Computed values

[rev-vdW-DF2] iPr-dad adsorbed on Ni(111), iPr-dad: 1,4-diisopropyl-1,4-diazabutadiene (remark: this method missed its lab check): adsorption energy (negative if bound) = -2.66 eV, formation energy (against CH4(g), NH3(g) and H2(g)) = 5.63 eV
[DD-RSH-CAM] ferroelectric LiTaO3 (R3c), Na replacing Ta (NaTa): transition level above valence band (+4/+3) = 2.27 eV, transition level below conduction band (+4/+3) = 4.35 eV, transition level above valence band (-1/-2) = 2.62 eV, transition level below conduction band (-1/-2) = 4.00 eV, transition level above valence band (-2/-4) = 2.74 eV, transition level below conduction band (-2/-4) = 3.88 eV
[scalar-relativistic CCSD(T)] an isolated pair of neutral K and Hf atoms, lowest electronic state found, relative to the separate atoms (remark: not checked against measurements): interaction energy (0.45 Å apart) = 2538.0 eV, interaction energy (0.5 Å apart) = 1811.2 eV, interaction energy (0.6 Å apart) = 992.0 eV, interaction energy (0.7 Å apart) = 585.7 eV, interaction energy (0.8 Å apart) = 357.1 eV, interaction energy (0.9 Å apart) = 222.9 eV
[PBEsol on rescaled r²SCAN geometries] Ir (Fm-3m), free-standing 0.39 nm thick (100) film, 2 atomic layers, 300 K, current along [011] (remark: not checked against measurements; the relaxation wasn't fully converged; functionals differ widely on its moments): ballistic conductance per width = 12.3 G₀/nm, ballistic conductance per cross-sectional area = 2.48 ×10¹⁵ S/m², ratio to the bulk's ballistic conductance per area = 1.21, ratio to the bulk's conductivity (at the same constant relaxation time) = 0.715